TlTmSe2 (R-3m) was studied in r²SCAN+rVV10 (remark: 4f levels left out), where its theoretical band gap equals 1.33 eV.

orthorhombic Al₂PtHf (Cmcm) was studied in DFT-r2SCAN, where its nearest neighbours (Pt–Al) equals 2.50 Å and its nearest neighbours (Hf–Pt) equals 2.74 Å.